DFT results

Formula & Space group & Case & Functional & a-axis length [Å] & Lattice constant b [Å] & Unit-cell parameter c [Å] & Theoretical density [g/cc] & Average nearest-neighbor distance [Å] & Minimum first-shell distance around Ga [Å] \\
\hline
AlGaO$_3$ & Cm & -2% [001] uniaxial strain & DFT-PBEsol & 12.19 & 2.982 & 5.608 & 4.841 & 1.821 & 1.818 \\